Computed values

Ge3 Pt4 Si1 Y2 (space group P-4m2) was studied in PBEsol, where its density of states within about 0.4 eV of the Fermi energy equals 0.478 states/eV per atom. Al-site In (In_Al) in yttrium cobalt aluminum germanide (Y2Co3AlGe4) (space group P-4m2) (1 in 4) was studied in r2SCAN (remark: doubtful: the cells may be in different spin or electronic states, so their differences needn't come from the stated change), where its density of states within about 0.4 eV of the Fermi energy equals 0.480 states/eV per atom, its spin polarization near the Fermi level equals -10.54 %, its total magnetization of the cell equals 4.974 Bohr magnetons and its maximum spin magnetic moment on a single atom equals 1.538 Bohr magnetons.